First-principles data

Crystal  Symmetry  Theory  Remark  Energy of formation [eV per atom]
Pd2RhIn3  P-3m1  r2SCAN+rVV10  -  -0.5
orthorhombic TiHfCN  Pmma, No. 51  PBEsol  -  -1.2
orthorhombic AlHf5  Cmmm, No. 65  RPA@r2SCAN  -  -0.1
MgAuIn  F-43m  PET-OMAD-S (machine-learned potential)  -  -0.4
hexagonal SnMoScN  P-6m2, No. 187  HSE06  doubtful: it includes the strain energy of another functional's geometry  -0.7
Zr3ON  R32  SevenNet-0 (machine-learned potential)  -  -1.7
tetragonal InAg2BSe4  I-4, No. 82  revTPSS  doubtful: it includes the strain energy of another functional's geometry  -0.2
Pb5ZnSe2Te4  P3m1  PBEsol  -  -0.2